First-principles data

formula, symmetry, theory, result
C₁₂H₁₂CuN₁₀O₆, "P-1, No. 2", r2SCAN+rVV10, elastic stiffness C44 8.9 GPa; elastic stiffness C55 8.6 GPa; elastic stiffness C66 8.6 GPa; elastic stiffness C14 0.0 GPa; elastic stiffness C15 -0.4 GPa; elastic stiffness C16 -1.8 GPa
hexagonal BiPO₄, "P3₁21, No. 152", r2SCAN, 2p orbital population per O atom (occupied states) 5.0; occupied O 2p band center relative to the valence band maximum -2.65 eV
AuAsTe, "Ima2, No. 46", r2SCAN+rVV10, ε_1 at 633 nm 2.1; ε_2 at 633 nm 13
Sr2CaZn2, P4/mbm, r2SCAN, reflectance at a wavelength of 450 nm 73 %; reflectance at a wavelength of 550 nm 71 %; reflectance at a wavelength of 633 nm 76 %; reflectance at a wavelength of 650 nm 76 %
La₄IrPt₂, "C2/m, No. 12", r2SCAN, 5d-projected local density of states at the Fermi level per eV per lanthanum atom 0.67; 4f-projected local density of states at the Fermi level per eV per lanthanum atom 0.075; 5d-projected local density of states at the Fermi level per eV per iridium atom 0.15; 5d-projected local density of states at the Fermi level per eV per platinum atom 0.070
Rb₃CaHg₂F₉, "P-3m1, No. 164", r2SCAN, m_e* (∥ ab) 0.50 m_0; electron m* (∥ c) 0.74 m_0
Sc₅Co₄In, "P4/mmm, No. 123", r2SCAN, reflectance at a wavelength of 450 nm 50 %; reflectance at a wavelength of 550 nm 46 %; reflectance at a wavelength of 633 nm 44 %; reflectance at a wavelength of 650 nm 44 %
Sr₂Co(BO₃)₂, "C2/m, No. 12", r2SCAN+U, elastic stiffness C46 9.4 GPa
La₂Rh₃AgGe₄, "P-4m2, No. 115", r2SCAN, volume-normalized absorption cross section of a small nanosphere in water (400–700 nm) 23 μm²/μm³; volume-normalized absorption cross section of a small nanosphere in water (700–1350 nm) 6.5 μm²/μm³
Pr₃Tl₅, "Cmcm, No. 63", r2SCAN, atomic volume 29.0 Å^3/atom
Y₂Cl₃, "C2/m, No. 12", r2SCAN+rVV10, elastic stiffness C46 6.7 GPa
Ba₃Zn₂Sn₃, "Cmcm, No. 63", r2SCAN, average atomic basin volume of barium from Bader analysis 30.0 Å^3; average atomic basin volume of zinc from Bader analysis 23.1 Å^3; average atomic basin volume of tin from Bader analysis 38.9 Å^3